{"compound": "reaction Pt(acac)2(g) → Pt(s) + 3 C2H4(g) + 4 CO(g) + H2(g)", "system": "acac: acetylacetonate", "method": "ωB97M(2) with measured sublimation enthalpies", "remark": "the same calculation in ωB97M-V missed its lab check", "change in enthalpy on reaction, ΔH, at 298 K [eV]": 3.61}
{"compound": "GaN(10-10) (clean surface)", "system": "surface Ga atom (bonded to 3 N, and to W of the adsorbate; level with the adsorbate-free surface's top heavy atom) beside intact adsorbed W(CO)6, adsorbate coverage of 1.01 per nm²", "method": "PBEsol ΔSCF on r2SCAN+rVV10 geometries", "remark": "its lab check passed, but had no case like this; its calibration, in a metal, may not carry over; at best metastable, as a reacted form is lower", "Ga 2p3/2 BE (vs. E_vac of the adsorbate-free surface, one-point calibration to experiment) [eV]": 1122.40}
{"compound": "β-Ga2O3", "system": "Li–Si complex (Li_Ga–Si_Ga), ground-state configuration in each charge state", "method": "DD-r2SCAN", "remark": "the supercell may bias an open shell's anisotropy; not checked against measurements", "dE_f/dε for biaxial strain in the (001) plane, tension positive, q = 0 [meV/%]": 6, "slope of defect formation energy vs. axial tensile strain, uniaxial stress in the [100] direction, q = 0 [meV/%]": -23}
{"compound": "amorphous phase of As2Se3", "system": "reaction As-Se + HCl → As-Cl + H-Se of one molecule with one As-Se bond, pre-reaction complex at a representative 2.42 Å As–Se bond, attacked As coordinated by 3 Se, leaving Se by 2 As at 100° to that bond", "method": "r2SCAN+rVV10", "remark": "a learned potential made the glass", "leaving-group distance d(As–Se_lg) at the attacked As [Å]": 2.49, "interatomic distance from the attacked As center to the Cl of the reacting molecule [Å]": 3.33, "separation between the incoming molecule's Cl and the transferred H [Å]": 1.35, "r(leaving Se···transferred H) [Å]": 2.02}
{"compound": "a 5-atom Pd cluster on Ag(111)", "system": "lowest form found, unreacted with the surface", "method": "DFT-PBEsol", "remark": "the same calculation in r2SCAN+rVV10 missed its lab check; rests on an intact structure that is metastable against reacting with the surface", "energy gain per atom on clustering of isolated adatoms (positive if clustering is favorable) [eV]": 0.59, "ΔE for detaching one adatom to infinite separation on the surface [eV]": 0.88, "excess energy per atom relative to the bulk metal [eV]": 0.88, "energy released per atom on forming the adsorbed cluster from free gas-phase atoms (positive if exothermic) [eV]": 3.57, "ΔE of fission into supported clusters of size 3 and 2 [eV]": 1.24}
{"compound": "surface decomposition of CH2CHCH* to CHCHCH* + H* on the Al termination of NiAl(100)", "method": "rev-vdW-DF2", "remark": "not checked against measurements", "reaction energy at infinite separation of the adsorbed species [eV]": -0.62}
{"compound": "amorphous SiO2 with 2.1 OSiMe3 and 2.1 OH per nm²", "system": "surface O atom (bonded to H and Si, and to Hf of the adsorbate; donating an H bond to O; 2.8 Å below the adsorbate-free surface's top heavy atom; one of 2 alike) beside intact adsorbed HfCl4, coverage 0.69 per nm²", "method": "r2SCAN+rVV10", "remark": "one small patch, and a learned potential made the glass; the surface is metastable, as it has a lower form", "O–H bond length [Å]": 0.99, "O–Si bond length [Å]": 1.63, "r(O_surf–Hf_ads) [Å]": 2.36, "d(H···O) of the donated H-bond [Å]": 1.70}
{"compound": "[Co(C5H7O2)(H2O)4]²⁺/[Co(C5H7O2)(H2O)4]⁺ couple in aqueous solution", "system": "ligand, in any protonation state: acetylacetonate", "method": "ωB97M-V/SMD//B3LYP-D4 with no outer waters and a literature proton hydration energy", "remark": "this method missed its lab check; the method's mean absolute error on like measurements is 0.49 V", "standard half-cell reduction potential versus SHE [V]": 1.92}
{"compound": "ferroelectric Ta2Bi2SrO9", "system": "Na-for-Bi substitution (Na_Bi)", "method": "DD-RSH-CAM", "remark": "this charge state isn't settled", "minimum Na–O interatomic distance in charge state +3 [Å]": 2.23, "off-center displacement of Na (charge state +3) [Å]": 1.09, "minimum Na–O interatomic distance in charge state +1 [Å]": 2.26, "off-center displacement of Na (charge state +1) [Å]": 0.80, "minimum Na–O interatomic distance in charge state -2 [Å]": 2.32, "off-center displacement of Na (charge state -2) [Å]": 0.05}
{"compound": "a-InZnO (In:Zn = 2:1)", "system": "O atom (bonded to 2 In and 2 Zn at 1.91 to 2.26 Å), defect-free quenched configuration #3", "method": "r2SCAN with semicore states", "remark": "such values missed their lab check; a learned potential made the glass", "¹⁷O quadrupole coupling constant (C_Q) [MHz]": 2.06}
{"compound": "short-circuited thin-film capacitor of (001)-oriented P4mm PbTiO3 contacted by the RuO2 planes of two SrRuO3(001) electrodes", "system": "17 cation planes thick, PbO-terminated, cubic perovskite SrRuO3 electrodes strained to the film, abrupt single-domain model, with La replacing all outermost cations at the top interface, P pointing away from the top interface, planes counted from the top interface", "method": "r2SCAN+rVV10", "remark": "not checked against measurements", "polar cation–anion off-centring along the film normal in cation layer 13 [Å]": 0.38, "polar cation–anion off-centring along the film normal in cation layer 14 [Å]": 0.29, "polar cation–anion off-centring along the film normal in cation layer 15 [Å]": 0.38, "polar cation–anion off-centring along the film normal in cation layer 16 [Å]": 0.28, "polar cation–anion off-centring along the film normal in cation layer 17 [Å]": 0.37}
{"compound": "2H-MoS2", "space_group": "P6_3/mmc, #194", "system": "C–Ti complex (C_S–Ti_Mo), 2H polytype, at the measured lattice, charge 0, Cs symmetry, local vibrational mode: the 3rd highest of 3", "method": "DFT-HSE06", "remark": "may lie within the host's longitudinal optical band", "harmonic frequency ω [cm⁻¹]": 516}
{"compound": "missing oxygen atom with 2 added fluorine atoms near the interface of o-Hf0.5Zr0.5O2(100) on a-Al2O3", "system": "0.0 Å into the a-Al2O3 from interface 1", "method": "DFT-HSE06", "remark": "one site in one model; includes a wider rearrangement of the stack; involves a charge at which the stack's own anions bond to each other; this method missed its lab check", "(+2/0) charge transition level above the VBM of orthorhombic Hf0.5Zr0.5O2 [eV]": 1.52}
{"compound": "amorphous SiBCN with 8% H (modelled as Si28B24N54C8H10)", "system": "reaction B-C + CH3OH → B-OCH3 + H-C of one molecule with one B-C bond, at one 1.6 Å bond picked as typical, with the attacked B bonded to 2 N and 1 C, and the leaving C to 2 B and 2 Si at angles of 92°, 118° and 121° to the bond", "method": "r2SCAN on r2SCAN+rVV10 geometries", "remark": "barely checked against measurements; the glass is a bond-switching model; this glass's gap and easiest reactions may be those of defects; probably about 0.2 eV too low, to judge by coupled cluster on molecules", "saddle-point energy (isolated molecule + pristine glass taken as zero) [eV]": 2.85}
{"compound": "cubic BN", "system": "C–vacancy complex (C_B–V_B), charge +1, spin 3/2, about Cs symmetry, nucleus: N with 3 B at 1.53 Å, with the most spin", "method": "DFT-HSE06", "principal component of A(¹⁴N) with the smallest absolute value [MHz]": 3.59, "¹⁴N principal hyperfine coupling constant (middle by magnitude) [MHz]": 3.59, "¹⁴N HFC tensor principal value of greatest magnitude [MHz]": 40.0, "part of the ¹⁴N hyperfine constant a_iso due to core-electron spin polarization [MHz]": -12.2}
{"compound": "non-polar orthorhombic (Pbcn) HfO2 with S on 1.56% of the anion sites", "system": "Hf32O63S supercell, zero stress", "method": "DFT (LDA)", "remark": "not checked against measurements", "energy relative to the polar o-phase (Pca2_1) [meV per formula unit]": 105.6}
{"compound": "bixbyite Y2O3", "system": "Fe-for-Y substitution (Fe_Y), 6-fold O-coordinated Y site, mean distance 2.28 Å, total magnetic moment 5 μB for q = 0 and 4 μB for q = -1", "method": "HISS + one-dimensional multiphonon theory with HSE06 coupling", "remark": "the host also self-traps holes; other routes probably dominate; depends on where the coupling is taken; such values missed their lab check badly, and real capture can be far faster", "σ_p(T = 300 K) for direct multiphonon capture of a hole at a defect of charge -1 [cm²]": 7.9e-23}
{"compound": "Ge", "system": "interstitial Ti atom (Ti_i), at the measured lattice, charge +1, spin 3/2, about Td symmetry, nucleus: Ge with 4 Ge at 2.44 to 2.52 Å and 1 Ti at 2.88 Å, 2.88 Å from the atom with the most spin, mean of 6 alike", "method": "r2SCAN on HSE06 geometries", "N↑ − N↓ in the atom's Voronoi cell [electrons]": 0.104}
{"compound": "reaction Rh(EtCp)(chd)* → Rh(cyclo[C(CHCH3)CHCHCHCH])(chd)* + H* on Rh(211) precovered with 1.1 (EtCp) per nm²", "system": "1.78 nm² cell, chd: 1,3-cyclohexadiene", "method": "r2SCAN+rVV10//rev-vdW-DF2", "remark": "the same calculation in rev-vdW-DF2 missed its lab check on clean surfaces' barriers; an adsorbate's ring lies on the surface, and has nearly left its metal; DFT didn't follow the whole path; the slab's lower magnetic state isn't used", "transition-state energy relative to the adsorbed reactant [eV]": 0.66}
{"compound": "defective α-AlF3(01-12) surface with one AlF3 added as an ad-unit", "system": "reaction Al* + 3 F* + CH3COOH(g) → AlF2(CH3COO)(g) + HF(g) at the added Al atom (originally bonded to 5 F), simulation cell with a 1.92 nm² cross-section parallel to the surface", "method": "rev-vdW-DF2//r2SCAN+rVV10", "remark": "r2SCAN+rVV10 missed its lab check on which materials etch", "overall energy of reaction per atom etched [eV]": 2.44}
{"compound": "the gas-phase protolysis MgCp2 + HCl → MgCpCl + CpH", "method": "PW6B95-D3(BJ)//ωB97X-D3(BJ)", "298 K reaction enthalpy [kJ mol⁻¹]": -40.7}
{"compound": "a-InZnO (In:Zn = 1:5)", "system": "H atom (of a hydroxyl; nearest O at 1.006 and 1.64 Å; its O has Zn at 1.97 Å (which has 4 O), Zn at 2.13 Å (4 O), In at 2.30 Å (5 O)) at interstitial H (charge -1; as a hydroxyl; nearest metals Zn at 2.3 Å, Zn at 2.3 Å, Zn at 2.5 Å, Zn at 2.5 Å and In at 2.6 Å)", "method": "LAK on r2SCAN geometries", "remark": "such values missed their lab check, which had only other elements; a learned potential made the glass; it may ionize in a larger cell; metals trap two of the electrons, and in HSE06 such forms are almost never as stable as charge +1", "nuclear quadrupole coupling constant C_Q of ²H [MHz]": 0.172, "quadrupolar asymmetry parameter η_Q": 0.06}
{"compound": "Mo atom inserted into amorphous CaMgSi2O6", "system": "charge +1, Fermi level at the gap centre, ⟨lowest-energy site⟩ averaged over the simulation cells", "method": "r2SCAN+rVV10 on r2SCAN geometries", "remark": "not checked against measurements; a learned potential made the glass", "heat of solution relative to bulk Mo [eV]": 2.21, "incorporation energy relative to an isolated Mo atom [eV]": -3.77}
{"compound": "corundum (Al2O3)", "system": "Os-for-Al substitution (Os_Al), charge 0, spin 1/2, about C3 symmetry, nucleus: O with 3 Al at 1.82 to 1.96 Å and 1 Os at 2.02 Å, 2.02 Å from the atom with the most spin, mean of 3 alike", "method": "r2SCAN on HSE06 geometries", "remark": "in a test radical the isotropic part was over 25% off the all-electron value", "a_iso(¹⁷O) [MHz]": -6.60, "anisotropic ¹⁷O hyperfine coupling constant b (A∥ = a + 2b) [MHz]": -5.52}
{"compound": "N2H4(ad) → 2 NH2(ad) on Mo(110) (N(CH3)2 precoverage: 2.7 nm⁻²)", "system": "1.12 nm² of surface per periodic cell", "method": "optB88-vdW//rev-vdW-DF2", "remark": "the same calculation in rev-vdW-DF2 missed its lab check on clean surfaces' barriers", "transition-state energy relative to the adsorbed reactant [eV]": 0.12, "activation barrier for the back reaction starting from separately adsorbed products [eV]": 3.14, "change in apparent activation energy relative to the clean surface, both measured from the gas phase [eV]": 0.24}
{"compound": "a-GaZnO (Ga:Zn = 5:1)", "system": "O atom (bonded to 2 Ga and 1 Zn; 3.47 Å from the defect) at interstitial H (charge +1; as a hydroxyl; nearest metals Ga at 2.4 Å, Ga at 2.4 Å, Ga at 2.6 Å, Zn at 2.7 Å and Zn at 3.1 Å)", "method": "LAK on r2SCAN geometries", "remark": "such values missed their lab check; a learned potential made the glass", "¹⁷O quadrupole coupling constant (C_Q) [MHz]": 4.96}
{"compound": "m-ZrO2", "system": "La-for-Zr substitution (La_Zr), net magnetization 3 μB (q = +2), 2 μB (q = +1)", "method": "DFT-HSE06", "remark": "the same atoms are lower as another defect; the host also self-traps holes; from an extrapolated curve; such barriers missed their lab check, and real ones can be far lower", "height of the crossing point above the initial-state minimum in the configuration coordinate diagram, hole capture at q = +1 [eV]": 0.14, "activation barrier for capture of a hole at charge +1, Marcus model [eV]": 0.16}
{"compound": "bare θ-TaN(0001), ending in Ta", "system": "surface Ta atom (bonded to 3 N, and to 2 C, O and Mo of the adsorbate; level with the adsorbate-free surface's top heavy atom) beside reacted Mo(CO)6 (split into C5MoO5 (on Ta) and CO (on Ta)), adsorbate coverage of 1.12 per nm²", "method": "r2SCAN ΔSCF on r2SCAN+rVV10 geometries", "remark": "its lab check passed, but had no case like this; the surface is metastable, as it has a lower form; other products may be lower", "E_B(Ta 4f7/2) − E_B(substrate Ta 4f7/2) [eV]": -0.17, "Ta 4f7/2 CLS in the initial-state approximation, relative to the substrate peak [eV]": 0.01, "screening component of the substrate-referenced tantalum 4f7/2 binding-energy shift [eV]": -0.18}
{"compound": "beta-Si3N4", "space_group": "P63/m", "system": "Ge on Si's site next to Hf on Si's site, net spin 0 μB at charge 0 and 1 μB at charge -1", "method": "HISS", "remark": "one charge is never the lowest (negative U); the pair isn't bound at some charges; such values missed their lab check", "PL band width W(0 K) for hole capture by the -1 state [eV]": 0.60}
{"compound": "TaSi2", "space_group": "P6_222, #180", "system": "solute Ca atoms, element-rich limits at μ_i = μ_i(pure element) or where a vacancy formation energy reaches zero, other compounds neglected", "method": "DFT-r2SCAN", "remark": "this method missed its lab check", "Q (V_Si mechanism, equilibrium, Ta-rich, from the most stable site) [eV]": 1.90, "Si-rich equilibrium activation enthalpy of diffusion via V_Si, with its most stable site as the zero of energy [eV]": 4.54}
{"compound": "TiB2", "space_group": "P6/mmm, #191", "system": "interstitial Nb atom (Nb_i)", "method": "RPBE on r2SCAN geometries", "remark": "not checked against measurements; may not be converged with the cell's size; it pushes an atom of Ti off its site", "dissolution energy of Nb, referenced to bulk Nb [eV]": 11.27}
{"compound": "a-InGaZnO4 cooled at a rate of 270 × 10¹² K/s", "system": "O atom (bonded to 1 Ga and 3 Zn; 2.98 Å from the defect) at interstitial H (charge -1; as a hydroxyl; nearest metals Zn at 2.3 Å, Zn at 2.4 Å, In at 3.0 Å, Ga at 3.0 Å and In at 3.0 Å)", "method": "DFT-r2SCAN", "remark": "such values missed their lab check; a learned potential made the glass; metals trap two of the electrons, and in HSE06 such forms are almost never as stable as charge +1", "¹⁷O quadrupole coupling constant (C_Q) [MHz]": 2.01, "quadrupolar asymmetry parameter η_Q": 0.73}